GaN (P63mc) at a doping level of 1.2×10²¹ cm⁻³ (2.78% substitution of N by S), neutral dopants in a periodic supercell, undoped r2SCAN lattice parameters / r²SCAN (remark: not checked against measurements) / mean linear lattice strain if the cell were freed: 0.714 % / lattice strain along c if the cell were freed: 0.822 % / lattice strain perpendicular to c if the cell were freed: 0.659 % / linear lattice strain per dopant density: 5.85 Å³ / calculated change in the band gap from the dopants' lattice strain alone: -0.149 eV
Si3Ge (P-4m2) with C on 6.25% of the Ge sites (7.5×10²⁰ cm⁻³), ordered alloy, periodic array of neutral dopants, at the undoped r2SCAN lattice / r²SCAN (remark: not checked against measurements) / mean linear lattice strain if the cell were freed: -0.697 % / lattice strain along c if the cell were freed: -0.746 % / lattice strain perpendicular to c if the cell were freed: -0.672 % / linear lattice strain per dopant density: -9.25 Å³ / calculated change in the band gap from the dopants' lattice strain alone: -0.043 eV
Si3Ge (space group P-4m2) in which Al replaces 3.12% of the Ge atoms (3.8×10²⁰ cm⁻³), chemically ordered alloy, periodic neutral impurities, r2SCAN lattice of the undoped host / r²SCAN (remark: not checked against measurements) / mean linear lattice strain if the cell were freed: 0.041 % / lattice strain along c if the cell were freed: 0.084 % / lattice strain perpendicular to c if the cell were freed: 0.020 % / linear lattice strain per dopant density: 1.09 Å³ / calculated change in the band gap from the dopants' lattice strain alone: -0.001 eV
heavily nitrogen-doped 3C-SiC (F-43m, doping concentration 1.5×10²¹ cm⁻³, 3.12% C-site substitution), neutral dopants in a periodic supercell, undoped r2SCAN lattice parameters / r²SCAN (remark: not checked against measurements) / mean linear lattice strain if the cell were freed: -0.148 % / linear lattice strain per dopant density: -0.98 Å³ / calculated change in the band gap from the dopants' lattice strain alone: -0.003 eV